DFT results

With r2SCAN+rVV10 on rescaled rev-vdW-DF2 geometries, we obtain for Si_Al in CoAl(110) (Al/Co-terminated, site depth 4.1 Å) (remark: the same calculation in rev-vdW-DF2 missed its lab check on pure metals; the slab may have a lower magnetic state) a substitution energy (Si taken from solid Si, Al returned to solid Al) of -0.05 eV.
Calculations on substitutional In at a site 4.6 Å below the Mo(100) surface with RPBE on rescaled rev-vdW-DF2 geometries (remark: the same calculation in rev-vdW-DF2 missed its lab check on pure metals) yield a substitution energy (In taken from gaseous InH3 minus 3/2 H2, Mo returned to solid Mo) of -0.23 eV.
With rev-vdW-DF2, we obtain for Hf in place of one Ru atom 0.7 Å below the Ru(10-10) surface (remark: this method missed its lab check on pure metals) a substitution energy (Hf taken from solid Hf, Ru returned to solid Ru) of -1.59 eV and a segregation energy (from the like site 4.6 Å deep, negative if this site is favored) of -0.87 eV.
Calculations on B substituting for one Ru atom at a depth of 0.2 Å in Ru/Si-terminated RuSi(110) (CsCl structure) (B relaxes off the site) with BEEF-vdW on rescaled rev-vdW-DF2 geometries (remark: the same calculation in rev-vdW-DF2 missed its lab check on pure metals) yield a substitution energy (B taken from gaseous BH3 minus 3/2 H2, Ru returned to solid Ru) of 1.52 eV and a segregation energy (from the like site 4.2 Å deep, negative if this site is favored) of -1.54 eV.
Calculations on B_Al in RuAl(100) (Al-terminated, top-plane site) with r2SCAN+rVV10 on rescaled rev-vdW-DF2 geometries (remark: the same calculation in rev-vdW-DF2 missed its lab check on pure metals; run without spin, though it may be magnetic) yield a substitution energy (B taken from gaseous BH3 minus 3/2 H2, Al returned to solid Al) of -0.46 eV and a segregation energy (from the like site 5.8 Å deep, negative if this site is favored) of -1.73 eV.
With BEEF-vdW on rescaled rev-vdW-DF2 geometries, we obtain for F in place of one Si atom 5.3 Å below the Si-terminated ZrSi2(021) surface (axes c < a < b) (remark: the same calculation in rev-vdW-DF2 missed its lab check on pure metals) a substitution energy (F taken from gaseous HF minus ½ H2, Si returned to solid Si) of 1.72 eV.
With BEEF-vdW on rescaled rev-vdW-DF2 geometries, we obtain for CuAl₂(001) (θ phase, Al termination) with Ge on one top-plane Al site (remark: the same calculation in rev-vdW-DF2 missed its lab check on pure metals) a substitution energy (Ge taken from solid Ge, Al returned to solid Al) of 0.02 eV.
With r2SCAN+rVV10 on rescaled rev-vdW-DF2 geometries, we obtain for Mo in place of one Si atom in the top plane of the Si-terminated IrSi(011) surface (axes b < a < c) (remark: the same calculation in rev-vdW-DF2 missed its lab check on pure metals) a substitution energy (Mo taken from solid Mo, Si returned to solid Si) of 2.80 eV.
With BEEF-vdW on rescaled rev-vdW-DF2 geometries, we obtain for Sb in place of one Ti atom 1.8 Å below the Si-terminated C54-TiSi2(111) surface (axes a < b < c, Sb relaxes off the site) (remark: the same calculation in rev-vdW-DF2 missed its lab check on pure metals; the clean surface is partly reconstructed) a substitution energy (Sb taken from gaseous SbH3 minus 3/2 H2, Ti returned to solid Ti) of 1.53 eV and a segregation energy (from the like site 4.7 Å deep, negative if this site is favored) of -2.28 eV.
With r2SCAN+rVV10 on rescaled rev-vdW-DF2 geometries, we obtain for F_Co in CoSi₂(110) (Co/Si-terminated, site depth 3.8 Å) (F relaxes off the site) (remark: the same calculation in rev-vdW-DF2 missed its lab check on pure metals) a substitution energy (F taken from gaseous HF minus ½ H2, Co returned to ferromagnetic solid Co) of 2.34 eV.
With BEEF-vdW on rescaled rev-vdW-DF2 geometries, we obtain for substitutional F at a site 3.1 Å below the W(100) surface (F relaxes off the site) (remark: the same calculation in rev-vdW-DF2 missed its lab check on pure metals) a substitution energy (F taken from gaseous HF minus ½ H2, W returned to solid W) of 4.69 eV and a segregation energy (from the like site 4.6 Å deep, negative if this site is favored) of -0.52 eV.
Calculations on F in place of one Ni atom in the top plane of the Ni-terminated δ-Ni2Si(100) surface (axes b < a < c, F relaxes off the site) with rev-vdW-DF2 (remark: this method missed its lab check on pure metals; the clean slab may be magnetic) yield a substitution energy (F taken from gaseous HF minus ½ H2, Ni returned to ferromagnetic solid Ni) of -0.78 eV.
Calculations on substitutional Ge at the Sc site 4.9 Å below the Al/Sc-terminated Al₃Sc(111) surface with r2SCAN+rVV10 on rescaled rev-vdW-DF2 geometries (remark: the same calculation in rev-vdW-DF2 missed its lab check on pure metals) yield a substitution energy (Ge taken from solid Ge, Sc returned to solid Sc) of 3.38 eV.
With rev-vdW-DF2, we obtain for substitutional Al at a site 2.2 Å below the Ti(0001) surface (remark: this method missed its lab check on pure metals; magnetic, but relaxed without spin) a substitution energy (Al taken from solid Al, Ti returned to solid Ti) of -0.83 eV and a segregation energy (from the like site 4.5 Å deep, negative if this site is favored) of 0.17 eV.
Calculations on Ru in place of one Si atom in the top plane of the Si-terminated hexagonal MoSi2(10-11) surface with BEEF-vdW on rescaled rev-vdW-DF2 geometries (remark: the same calculation in rev-vdW-DF2 missed its lab check on pure metals; metastable, as a structure with a displaced host atom lies lower) yield a substitution energy (Ru taken from solid Ru, Si returned to solid Si) of 1.53 eV and a segregation energy (from the like site 4.5 Å deep, negative if this site is favored) of -0.58 eV.
With r2SCAN+rVV10 on rescaled rev-vdW-DF2 geometries, we obtain for Hf_Al in Al₃Ta(110) (Al-terminated, top-plane site) (remark: the same calculation in rev-vdW-DF2 missed its lab check on pure metals) a substitution energy (Hf taken from solid Hf, Al returned to solid Al) of 1.43 eV and a segregation energy (from the like site 5.3 Å deep, negative if this site is favored) of 0.06 eV.